Simulation summary

When trigonal Hg6SSe5 (space group P3m1) (cell parameters taken from Cd6SSe5) is calculated with HISS, the computed minimum direct band gap is 0.264 eV.
We ran hybrid DFT (HSE06) on Li2TaBiO6 (space group R3) (+1.5% biaxial strain in the (0001) plane) and found that its computed minimum direct band gap is 3.183 eV.
We ran hybrid DFT (HSE06) on monoclinic ordered BeZnTe0.5Se1.5 (space group Pm) (ε_biax = -2% in the (100) plane) and found that its computed minimum direct band gap is 2.305 eV, its strain energy is 8.143 meV per atom and its mean biaxial stress (tension positive) is -3.089 GPa.
We ran r²SCAN+rVV10 on monoclinic Cd2O8Zr3 (space group C2/m) (uniaxially strained by -0.8% along [001]) and found that its computed minimum direct band gap is 3.902 eV.